Calculated properties

According to HSE, yttrium zirconium phosphide (Y2ZrP3) [P-3m1] has a density of states within about 0.2 eV of the Fermi energy of 0.219 states/eV per atom. According to HSE, Sc4SnSe3 [Cmmm] (on the lattice of Sc4GeSe3) has a calculated band gap of 0.00 eV. At the r²SCAN level, tungsten molybdenum chromium carbide (WMo2CrC4) [Pmm2] (Pmm2 configuration, 67% heteroatomic pairs) shows a lattice parameter a of 2.879 Å, a b-axis lattice constant of 5.553 Å, a c-axis length of 4.966 Å, a ρ_calc of 9.953 g/cc and an average nearest-neighbor distance of 2.139 Å. According to GGA-PBEsol, Y2AgCd [P4/mmm] (+1.2% biaxial strain in the (001) plane) (remark: doubtful) has an elastic strain energy of 1.433 meV per atom.